Calculated properties

HfZr3N4 [Pm-3m] / PBE / formation energy: -1.7 eV per atom
RuCoGeAl [P4mm, #99] / MACE-MPA-0 (machine-learned potential) / formation energy: -0.4 eV per atom